{"compound": "the aqueous cleavage of the Si-Si bond of SiH(SiH3)(OH)-SiH3 (a cluster model of silicon) by HF", "system": "3 further explicit waters, etchant at 1 mol/L, associative path", "method": "ωB97M-V/SMD//B3LYP-D4", "remark": "this method missed its lab check", "G(reactant complex) − G(separated reactants) at 25 °C [kJ mol⁻¹]": 21.7, "Gibbs free energy of the intermediate (adduct) relative to the separated reactants at 25 °C [kJ mol⁻¹]": 59.1, "Gibbs free energy of TS2 (Si–Si cleavage with 2 H transfers) relative to the separated reactants at 25 °C [kJ mol⁻¹]": 84.7, "Gibbs free energy of the product complex relative to the separated reactants at 25 °C [kJ mol⁻¹]": -96.4}
{"compound": "Si–Si cleavage step in silicon wet etching by aqueous OH⁻ with N(CH₃)₄⁺ (cluster model Si(OH)₃-SiH₃)", "system": "3 further explicit waters, etchant at 1 mol/L, its parts already together, associative path", "method": "LC-ωPBE-D3(BJ)/SMD//B3LYP-D4", "remark": "this method missed its lab check", "G(reactant complex) − G(separated reactants) at 25 °C [kJ mol⁻¹]": -16.7, "Gibbs free energy change at 25 °C from the separated reactants to transition state 1 (Si-O bond-forming step) [kJ mol⁻¹]": 36.4, "G(first intermediate, adduct) − G(separated reactants) at 25 °C [kJ mol⁻¹]": 11.3, "ΔG_TS2 (Si-Si breaking, T = 25 °C, relative to the free reactants) [kJ mol⁻¹]": 22.1, "relative Gibbs energy ΔG of INT2 (bond cleaved, incoming group bound to the central atom, 25 °C, separated reactants as zero) [kJ mol⁻¹]": -15.0, "Gibbs free energy change at 25 °C from the isolated reactants to the third transition state (transfer of hydrogen) [kJ mol⁻¹]": -9.9}
{"compound": "silicon–fluorine bond cleavage in Si(OH)₃-F by NH₃ under aqueous conditions", "system": "3 further explicit waters, etchant at 1 mol/L, associative path", "method": "PBE0-D3(BJ)/SMD//B3LYP-D4", "remark": "this method missed its lab check", "G(reactant complex) − G(separated reactants) at 25 °C [kJ mol⁻¹]": 8.3, "Gibbs free energy change at 25 °C from the separated reactants to transition state 1 (Si-N bond-forming step) [kJ mol⁻¹]": 39.9, "Gibbs free energy of the intermediate (adduct) relative to the separated reactants at 25 °C [kJ mol⁻¹]": 17.7, "G_rel(TS2) at 25 °C (Si–F bond rupture, isolated reactants = 0) [kJ mol⁻¹]": 69.4, "Gibbs free energy of the product complex relative to the separated reactants at 25 °C [kJ mol⁻¹]": 55.9}
{"compound": "solution-phase Ge–H scission by HF (germanium model cluster GeH(GeH₃)₂–H, water as solvent)", "system": "no further explicit waters, etchant at 1 mol/L, direct path with no adduct", "method": "ωB97M-V/SMD//B3LYP-D4", "remark": "this method missed its lab check", "G(reactant complex) − G(separated reactants) at 25 °C [kJ mol⁻¹]": 22.5, "G(TS) − ΣG(isolated reactants) at 25 °C for Ge–F formation and Ge–H scission with H transfer [kJ mol⁻¹]": 169.2, "Gibbs free energy of the product complex relative to the separated reactants at 25 °C [kJ mol⁻¹]": -15.5}
{"compound": "H₃O⁺-assisted hydrolysis of the Ti–N bond of Ti(OH)₃-NHTi(OH)₃ (a model cluster for the oxidized titanium nitride surface) in water", "system": "3 further explicit waters, etchant at 1 mol/L, hydrolysis", "method": "LC-ωPBE-D3(BJ)/SMD//B3LYP-D4", "remark": "this method missed its lab check; includes the metal's uptake of water; the metal may hold too few waters; forms with a further bridge, which can be much lower, were left out", "G(reactant complex) − G(separated reactants) at 25 °C [kJ mol⁻¹]": -30.9, "ΔG‡ (Ti–N cleavage, 25 °C, vs. separated reactants) [kJ mol⁻¹]": -4.3, "Gibbs free energy of the product complex relative to the separated reactants at 25 °C [kJ mol⁻¹]": -82.5}
{"compound": "cleavage of the Ge–Si bond by aqueous OH⁻ in the Ge(OH)₂F-SiH₃ cluster model of SiGe", "system": "3 further explicit waters, etchant at 1 mol/L, associative path", "method": "r2SCAN-D4/SMD//B3LYP-D4", "remark": "this method missed its lab check", "G(reactant complex) − G(separated reactants) at 25 °C [kJ mol⁻¹]": -7.6, "free energy of TS1 (Ge–O formation with H transfer) relative to the isolated reactants at 25 °C [kJ mol⁻¹]": 6.5, "Gibbs free energy of the intermediate (adduct) relative to the separated reactants at 25 °C [kJ mol⁻¹]": -29.1, "Gibbs free energy of TS2 (Ge–Si bond cleavage with H transfer) relative to the separated reactants at 25 °C [kJ mol⁻¹]": 87.1, "Gibbs free energy of the product complex relative to the separated reactants at 25 °C [kJ mol⁻¹]": -57.2}
{"compound": "Si-Si oxidation in the Si(OH)₃-SiH₃ silicon cluster model by H₂O₂(aq)", "system": "1 further explicit water, etchant at 1 mol/L, multistep oxidation", "method": "PBE0-D3(BJ)/SMD//B3LYP-D4", "remark": "this method missed its lab check", "G(reactant complex) − G(separated reactants) at 25 °C [kJ mol⁻¹]": 21.2, "first transition-state Gibbs energy referenced to infinitely separated reactants (silicon–oxygen bond formation and 2 hydrogen transfers, 25 °C) [kJ mol⁻¹]": 106.1, "Gibbs free energy of the intermediate (adduct) relative to the separated reactants at 25 °C [kJ mol⁻¹]": 58.4, "Gibbs free energy change from the separate reactants to transition state 2 (Si–O bond formation, Si–Si and O–O bond rupture, H transfer) at 25 °C [kJ mol⁻¹]": 82.5, "Gibbs free energy of the product complex relative to the separated reactants at 25 °C [kJ mol⁻¹]": -510.9}
{"compound": "the aqueous cleavage of the Si-N bond of Si(OH)3-NHSiH3 (a cluster model of silicon nitride) by water (helped by H3PO4)", "system": "3 further explicit waters, etchant at 1 mol/L, associative path", "method": "ωB97M-V/SMD//B3LYP-D4", "remark": "this method missed its lab check", "G(reactant complex) − G(separated reactants) at 25 °C [kJ mol⁻¹]": 19.1, "Gibbs free energy change at 25 °C from the separated reactants to transition state 1 (Si-O bond-forming step) [kJ mol⁻¹]": 40.7, "G(first intermediate, adduct) − G(separated reactants) at 25 °C [kJ mol⁻¹]": 28.7, "ΔG of the second intermediate vs. separated reactants (adduct, 25 °C) [kJ mol⁻¹]": 25.1, "Gibbs energy ΔG of the Si–N bond-breaking transition state TS3 at 25 °C referenced to infinitely separated reactants [kJ mol⁻¹]": 30.3, "Gibbs free energy of the product complex relative to the separated reactants at 25 °C [kJ mol⁻¹]": -18.4}
{"compound": "Zr-O bond breaking by F⁻(aq) in ZrO₂ modeled as a Zr(OH)₃-OZr(OH)₃ cluster", "system": "3 further explicit waters, etchant at 1 mol/L, a path on which the metal first binds the new group", "method": "ωB97M-V/C-PCM//B3LYP-D4", "remark": "this method missed its lab check; includes the metal's uptake of water; the metal may hold too few waters; forms with a further bridge, which can be much lower, were left out", "G(reactant complex) − G(separated reactants) at 25 °C [kJ mol⁻¹]": -67.4, "Gibbs free energy change at 25 °C from the separated reactants to transition state 1 (Zr-F bond-forming step) [kJ mol⁻¹]": -42.3, "intermediate free energy referenced to the free reactants (bond not yet broken, entering group other than water bonded to the metal, 25 °C) [kJ mol⁻¹]": -128.4, "G_rel(TS2) at 25 °C (Zr–O bond rupture, isolated reactants = 0) [kJ mol⁻¹]": -67.0, "Gibbs free energy of the product complex relative to the separated reactants at 25 °C [kJ mol⁻¹]": -113.7}
{"compound": "oxidative attack of HO₂⁻ on the Si–Si bond of the Si(SiH₃)₃–SiH₃ cluster model of Si in water", "system": "3 further explicit waters, etchant at 1 mol/L, multistep oxidation", "method": "LC-ωPBE-D3(BJ)/SMD//B3LYP-D4", "remark": "this method missed its lab check; a structure keeps a stray imaginary mode", "G(reactant complex) − G(separated reactants) at 25 °C [kJ mol⁻¹]": 27.0}
{"compound": "aqueous cleavage of the Si-O bond of Si(OH)-O at a corner of the prism Si6O9, on the edge between its two triangles, whose other corners bear H (a cluster model of SiO2) by HF", "system": "3 further explicit waters, etchant at 1 mol/L, associative path", "method": "PBE0-D3(BJ)/SMD//B3LYP-D4", "remark": "this method missed its lab check", "G(reactant complex) − G(separated reactants) at 25 °C [kJ mol⁻¹]": 18.1, "Gibbs free energy change at 25 °C from the separated reactants to transition state 1 (Si-F bond-forming step) [kJ mol⁻¹]": 49.2, "G(first intermediate, adduct) − G(separated reactants) at 25 °C [kJ mol⁻¹]": 41.8, "TS2 free energy vs. free reactants (2 H transfers, 25 °C) [kJ mol⁻¹]": 63.7, "ΔG of the second intermediate vs. separated reactants (adduct, 25 °C) [kJ mol⁻¹]": 61.1, "Gibbs energy ΔG of the Si–O bond-breaking transition state TS3 at 25 °C referenced to infinitely separated reactants [kJ mol⁻¹]": 66.4}
{"compound": "cleavage of the Si–Ge bond by aqueous HF₂⁻ in the SiH(GeH₃)F-GeH₃ cluster model of SiGe", "system": "3 further explicit waters, etchant at 1 mol/L, associative path", "method": "r2SCAN-D4/SMD//B3LYP-D4", "remark": "this method missed its lab check", "G(reactant complex) − G(separated reactants) at 25 °C [kJ mol⁻¹]": 23.1, "G(first intermediate, adduct) − G(separated reactants) at 25 °C [kJ mol⁻¹]": 15.9, "relative Gibbs energy ΔG of INT2 (bond cleaved, incoming group bound to the central atom, 25 °C, separated reactants as zero) [kJ mol⁻¹]": 42.4, "Gibbs free energy of TS3 (Si–F bond formation with H transfer) relative to the separated reactants at 25 °C [kJ mol⁻¹]": 41.3, "INT3 free energy at 25 °C referenced to infinitely separated reactants (after bond scission, with a new group on the reaction center) [kJ mol⁻¹]": 27.1, "free energy of TS4 (2 hydrogen transfers) relative to the isolated reactants at 25 °C [kJ mol⁻¹]": 23.9}
{"compound": "aqueous cleavage of the Si-Si bond of SiH-Si at a corner of a ten-atom cage cut from silicon and capped with H, as on a (111) face (a cluster model of silicon) by water", "system": "3 further explicit waters, in pure water, associative path", "method": "LC-ωPBE-D3(BJ)/SMD//B3LYP-D4", "remark": "this method missed its lab check", "G(reactant complex) − G(separated reactants) at 25 °C [kJ mol⁻¹]": 19.9, "G(first intermediate, adduct) − G(separated reactants) at 25 °C [kJ mol⁻¹]": 125.9, "ΔG_TS2 (Si-Si breaking, T = 25 °C, relative to the free reactants) [kJ mol⁻¹]": 151.5, "relative Gibbs energy ΔG of INT2 (bond cleaved, incoming group bound to the central atom, 25 °C, separated reactants as zero) [kJ mol⁻¹]": 150.0, "Gibbs free energy of the product complex relative to the separated reactants at 25 °C [kJ mol⁻¹]": -6.0}
{"compound": "the aqueous cleavage of the P-O bond of PO(OH)2-OSi(OH)3 (a cluster model of phosphosilicate glass) by HF", "system": "3 further explicit waters, etchant at 1 mol/L, associative path", "method": "PBE0-D3(BJ)/SMD//B3LYP-D4", "remark": "this method missed its lab check", "G(reactant complex) − G(separated reactants) at 25 °C [kJ mol⁻¹]": -13.6, "free energy of TS1 (P–F formation with H transfer) relative to the isolated reactants at 25 °C [kJ mol⁻¹]": 79.2, "Gibbs free energy of the intermediate (adduct) relative to the separated reactants at 25 °C [kJ mol⁻¹]": 58.1, "ΔG_TS2 (P-O breaking + 2 H transfers, T = 25 °C, relative to the free reactants) [kJ mol⁻¹]": 99.4, "Gibbs free energy of the product complex relative to the separated reactants at 25 °C [kJ mol⁻¹]": -4.0}
{"compound": "cleavage of the Ga–P bond by aqueous OH⁻ in the Ga(OH)₂(H₂O)-PH₂ cluster model of GaP", "system": "4 further explicit waters, etchant at 1 mol/L, hydrolysis", "method": "LC-ωPBE-D3(BJ)/SMD//B3LYP-D4", "remark": "this method missed its lab check; includes the metal's uptake of water; the metal may hold too few waters", "G(reactant complex) − G(separated reactants) at 25 °C [kJ mol⁻¹]": -50.7, "Gibbs energy of the intermediate relative to the separated reactants (with the bond broken and no new group other than water on the metal, 25 °C) [kJ/mol]": 25.9, "Gibbs free energy of the product complex relative to the separated reactants at 25 °C [kJ mol⁻¹]": -58.3}
{"compound": "cleavage of the Ge–Sn bond by aqueous HF₂⁻ in the GeH₂(OH)-SnH₃ cluster model of GeSn", "system": "3 further explicit waters, etchant at 1 mol/L, direct path with no adduct", "method": "ωB97M-V/SMD//B3LYP-D4", "remark": "this method missed its lab check", "G(reactant complex) − G(separated reactants) at 25 °C [kJ mol⁻¹]": 24.9, "Gibbs energy of the first intermediate relative to the separated reactants (with the bond broken and a new group on the center, 25 °C) [kJ/mol]": 89.6, "ΔG‡ of TS2 (Ge–F bond making with H transfer, 25 °C) measured from the separated reactants [kJ mol⁻¹]": 91.2, "relative Gibbs energy ΔG of INT2 (bond cleaved, incoming group bound to the central atom, 25 °C, separated reactants as zero) [kJ mol⁻¹]": 90.6, "Gibbs free energy change at 25 °C from the isolated reactants to the third transition state (transfer of hydrogen) [kJ mol⁻¹]": 105.5, "Gibbs free energy of the product complex relative to the separated reactants at 25 °C [kJ mol⁻¹]": 9.9}
{"compound": "aqueous-phase scission of the germanium–silicon bond in GeH₂(OH)-SiH₃ (a molecular model for SiGe) by HF", "system": "3 further explicit waters, etchant at 1 mol/L, direct path with no adduct", "method": "ωB97M-V/SMD//B3LYP-D4", "remark": "this method missed its lab check", "G(reactant complex) − G(separated reactants) at 25 °C [kJ mol⁻¹]": 17.5, "Gibbs free energy of the transition state (Ge–F formation, Ge–Si cleavage, 4 H transfers) relative to the separated reactants at 25 °C [kJ mol⁻¹]": 150.3, "Gibbs free energy of the product complex relative to the separated reactants at 25 °C [kJ mol⁻¹]": -18.1}
{"compound": "H₃PO₄-assisted hydrolysis of the Si–O bond in the SiO₂ cluster model Si(OH)₃-OSi(OH)₃ in aqueous solution", "system": "3 further explicit waters, etchant at 1 mol/L, associative path", "method": "ωB97M-V/C-PCM//B3LYP-D4", "remark": "this method missed its lab check", "G(reactant complex) − G(separated reactants) at 25 °C [kJ mol⁻¹]": -0.6, "Gibbs free energy change at 25 °C from the separated reactants to transition state 1 (Si-O bond-forming step) [kJ mol⁻¹]": 55.0, "G(first intermediate, adduct) − G(separated reactants) at 25 °C [kJ mol⁻¹]": 53.9, "free energy of TS3 with respect to the isolated reactants at 25 °C for Si–O bond cleavage with 2 hydrogen transfers [kJ mol⁻¹]": 92.1, "Gibbs free energy of the product complex relative to the separated reactants at 25 °C [kJ mol⁻¹]": 17.0}
{"compound": "aqueous-phase F⁻ attack that cleaves the Si–N bond of the SiN_x model cluster Si(OH)₃-NH₂", "system": "3 further explicit waters, etchant at 1 mol/L, associative path", "method": "ωB97M-V/C-PCM//B3LYP-D4", "remark": "this method missed its lab check", "G(reactant complex) − G(separated reactants) at 25 °C [kJ mol⁻¹]": 11.1, "Gibbs free energy change at 25 °C from the separated reactants to transition state 1 (Si-F bond-forming step) [kJ mol⁻¹]": 40.8, "G(first intermediate, adduct) − G(separated reactants) at 25 °C [kJ mol⁻¹]": 26.7, "relative Gibbs energy of TS2 (hydrogen transfer, 25 °C, separated reactants as zero) [kJ mol⁻¹]": 40.5, "ΔG of the second intermediate vs. separated reactants (adduct, 25 °C) [kJ mol⁻¹]": 22.9, "Gibbs free energy change at 25 °C from the isolated reactants to the third transition state (transfer of hydrogen) [kJ mol⁻¹]": 33.3}
{"compound": "aqueous Si-N bond scission in SiF₃-N(SiH₃)₂ (a cluster representing silicon nitride) by HF in the presence of H₃O⁺", "system": "3 further explicit waters, etchant at 1 mol/L, its parts already together, associative path", "method": "LC-ωPBE-D3(BJ)/SMD//B3LYP-D4", "remark": "this method missed its lab check", "G(reactant complex) − G(separated reactants) at 25 °C [kJ mol⁻¹]": 35.6, "free energy of TS1 (Si–F formation with H transfer) relative to the isolated reactants at 25 °C [kJ mol⁻¹]": 50.5, "G(first intermediate, adduct) − G(separated reactants) at 25 °C [kJ mol⁻¹]": 38.4, "relative Gibbs energy of TS2 (hydrogen transfer, 25 °C, separated reactants as zero) [kJ mol⁻¹]": 39.1, "ΔG of the second intermediate vs. separated reactants (adduct, 25 °C) [kJ mol⁻¹]": 2.4, "Gibbs energy ΔG of the Si–N bond-breaking transition state TS3 at 25 °C referenced to infinitely separated reactants [kJ mol⁻¹]": 20.2}
{"compound": "F⁻-promoted hydrolytic rupture of the silicon–silicon bond in a SiH(SiH₃)₂-SiH₃ cluster representing silicon in aqueous medium", "system": "3 further explicit waters, etchant at 1 mol/L, associative path", "method": "r2SCAN-D4/SMD//B3LYP-D4", "remark": "this method missed its lab check", "G(reactant complex) − G(separated reactants) at 25 °C [kJ mol⁻¹]": 29.2, "first transition-state Gibbs energy referenced to infinitely separated reactants (silicon–oxygen bond formation and 2 hydrogen transfers, 25 °C) [kJ mol⁻¹]": 103.4, "G(first intermediate, adduct) − G(separated reactants) at 25 °C [kJ mol⁻¹]": 93.8, "ΔG_TS2 (Si-Si breaking, T = 25 °C, relative to the free reactants) [kJ mol⁻¹]": 122.1, "relative Gibbs energy ΔG of INT2 (bond cleaved, incoming group bound to the central atom, 25 °C, separated reactants as zero) [kJ mol⁻¹]": 105.8, "Gibbs free energy of TS3 (3 H transfers) relative to the separated reactants at 25 °C [kJ mol⁻¹]": 94.5}
{"compound": "cleavage of the Si–O bond by aqueous H₂F₃⁻ in the Si(OH)₃-OSi(OH)₃ cluster model of SiO₂", "system": "3 further explicit waters, etchant at 1 mol/L, associative path", "method": "PBE0-D3(BJ)/SMD//B3LYP-D4", "remark": "this method missed its lab check", "G(reactant complex) − G(separated reactants) at 25 °C [kJ mol⁻¹]": -8.4, "Gibbs free energy change at 25 °C from the separated reactants to transition state 1 (Si-F bond-forming step) [kJ mol⁻¹]": 32.9, "Gibbs free energy of the intermediate (adduct) relative to the separated reactants at 25 °C [kJ mol⁻¹]": 17.9, "Gibbs free energy of TS2 (Si–O bond cleavage with H transfer) relative to the separated reactants at 25 °C [kJ mol⁻¹]": 33.2, "Gibbs free energy of the product complex relative to the separated reactants at 25 °C [kJ mol⁻¹]": -18.9}
{"compound": "aqueous-phase scission of the germanium–sulfur bond in GeH₂(OH)-SGeH₃ (a molecular model for GeS₂) by H₃PO₄", "system": "3 further explicit waters, etchant at 1 mol/L, direct path with no adduct", "method": "ωB97M-V/SMD//B3LYP-D4", "remark": "this method missed its lab check", "G(reactant complex) − G(separated reactants) at 25 °C [kJ mol⁻¹]": 19.5, "Gibbs free energy of the transition state (Ge–O formation, Ge–S cleavage, 2 H transfers) relative to the separated reactants at 25 °C [kJ mol⁻¹]": 86.2, "Gibbs free energy of the product complex relative to the separated reactants at 25 °C [kJ mol⁻¹]": 33.4}
{"compound": "cleavage of the Si–O bond by aqueous HF₂⁻ in the Si(OH)₃-OSi(OH)F₂ cluster model of SiO₂", "system": "3 further explicit waters, etchant at 1 mol/L, associative path", "method": "PBE0-D3(BJ)/SMD//B3LYP-D4", "remark": "this method missed its lab check", "G(reactant complex) − G(separated reactants) at 25 °C [kJ mol⁻¹]": -10.7, "Gibbs free energy change at 25 °C from the separated reactants to transition state 1 (Si-F bond-forming step) [kJ mol⁻¹]": 25.3, "Gibbs free energy of the intermediate (adduct) relative to the separated reactants at 25 °C [kJ mol⁻¹]": 6.5, "Gibbs free energy of TS2 (Si–O bond cleavage with H transfer) relative to the separated reactants at 25 °C [kJ mol⁻¹]": 30.3, "Gibbs free energy of the product complex relative to the separated reactants at 25 °C [kJ mol⁻¹]": -16.9}